Simulation summary

| Compound | Symmetry | Theory | Resistivity ρ at 300 K [uOhm cm] |
|---|---|---|---|
| La3Bi2Te | Immm | PBEsol | 26.3 |